Computed values

According to r2SCAN meta-GGA, orthorhombic KPbBrF2 (Cmcm) has a V_zz(K) of 1.00 ×10²¹ V/m², a η of the EFG at K of 0.33, a K NQCC (absolute value) of 1.46 MHz, a highest K NQR frequency of 0.740 MHz, a V_zz(Pb) of -9.27 ×10²¹ V/m² and a η of the EFG at Pb of 0.74.